Computed values

At the PBEsol on rescaled r2SCAN geometries level, migration of the He interstitial in Ni$_{3}$Si (space group Pm-3m, cubic) (remark: not checked against measurements) shows a migration barrier for diffusion in three dimensions (without zero-point energy) of 0.43 eV and a migration barrier for diffusion in three dimensions (with zero-point energy from r2SCAN) of 0.41 eV. At the RPBE on r2SCAN geometries level, In substituting for Zr in amorphous ZrB$_{2}$ (averaged over the different sites) (remark: not checked against measurements; a learned potential made the glass) shows a substitution energy (against bulk In and bulk Zr) of 3.30 eV.